We ran DFT-LDA on Nb3CoNi2Si3 (space group P3m1) (remark: doubtful: the average over energy may be far from the value at the Fermi level itself, and can even change the other way) and found that its near-Fermi-level density of states (DOS, window half-width ≈ 0.2 eV) is 0.513 states/eV per atom.
We ran r²SCAN on ScTiSnN (space group #187) and found that its near-Fermi-level density of states (DOS, window half-width ≈ 0.2 eV) is 0.483 states/eV per atom.
We ran HSE12s on HfV5 (space group P2/m) (on the lattice of TiV5) (remark: doubtful: it relaxed to a cell whose proportions differ from the given one's by over 8%) and found that its near-Fermi-level density of states (DOS, window half-width ≈ 0.2 eV) is 1.195 states/eV per atom.
When Cu5Zn4In (space group #123) is calculated with r²SCAN+SOC, the near-Fermi-level density of states (DOS, window half-width ≈ 0.2 eV) is 0.219 states/eV per atom.
When ordered Hf0.2Zr0.8N (space group #139) ((001) biaxial strain, ε∥ = +2.4%, ε⊥ = 0) is calculated with GGA-PBEsol, the near-Fermi-level density of states (DOS, window half-width ≈ 0.2 eV) is 0.343 states/eV per atom, the energy relative to the unstrained structure is 26.37 meV atom⁻¹ and the mean biaxial stress (tension positive) is 14.30 GPa.
When FeTi2Ga2 (space group #127) (+1.5% (001) biaxial strain) is calculated with OFR2, the near-Fermi-level density of states (DOS, window half-width ≈ 0.2 eV) is 0.613 states/eV per atom, the degree of spin polarisation around EF is 5.98 % and the largest local magnetic moment (spin contribution) is 2.031 Bohr magnetons.
When Zn4GeTeSe4 (space group I4/m) is calculated with N12, the near-Fermi-level density of states (DOS, window half-width ≈ 0.2 eV) is 0.159 states/eV per atom.
We ran GGA-PBEsol on Pb2CGe (space group #160) (-0.75% axial strain in the [0001] direction) and found that its near-Fermi-level density of states (DOS, window half-width ≈ 0.2 eV) is 0.242 states/eV per atom, its ⟨vF⟩ is 5.613 10⁵ m/s, its energy relative to the unstrained structure is 0.366 meV atom⁻¹ and its uniaxial stress σ (positive in tension) is -0.685 GPa.
When NiAs-type niobium(II) sulfide (space group #194) is calculated with r²SCAN+rVV10, the near-Fermi-level density of states (DOS, window half-width ≈ 0.2 eV) is 0.656 states/eV per atom and the ⟨vF⟩ is 5.570 10⁵ m/s.
We ran r²SCAN+rVV10 on SnSi6C3 (space group #160) and found that its near-Fermi-level density of states (DOS, window half-width ≈ 0.2 eV) is 0.166 states/eV per atom.
When alpha-elemental tin is calculated with LDA (VWN), the near-Fermi-level density of states (DOS, window half-width ≈ 0.2 eV) is 0.088 states/eV per atom.
When YCu2Si (space group #63) is calculated with r²SCAN, the near-Fermi-level density of states (DOS, window half-width ≈ 0.2 eV) is 0.443 states/eV per atom.